Calculated properties

At the r2SCAN level, In-on-Hf substitutional defect near the amorphous HfO2/amorphous InGaZnO4 heterointerface (within a-HfO2, 1.5 Å beyond interface 1, first shell of 6 O) (remark: one site in one model; shallow levels aren't counted; includes a wider rearrangement of the stack) shows a preferred charge state for a Fermi level at the valence band top of amorphous InGaZnO4 of 1 e and a q(E_F = E_CBM), a-InGaZnO4 of -1 e.
At the HISS level, In_Si near the interface of an a-SiO2 layer on a-InGaZnO4 (model #2) (within a-SiO2, 3.0 Å beyond interface 1, first shell of 4 O) (remark: one site in one model; shallow levels aren't counted; a charge that is stable in HSE06 wasn't tried in r2SCAN) shows a preferred charge state for a Fermi level at the valence band top of amorphous InGaZnO4 of 1 e and a q(E_F = E_CBM), a-InGaZnO4 of -1 e.